Calculated properties

[an independent-particle absorption spectrum (r2SCAN, shifted to G0W0's gap)] TeSe (P1): absorption coefficient at 1064 nm = 1.77 per μm, birefringence at 1064 nm = 0.976, refractive index at 1064 nm = 4.74, computed height of the onset of absorption above the band gap = 0.09 eV [measured: TeSe (phase not stated): refractive index 2.8 (film, at 550 nm)]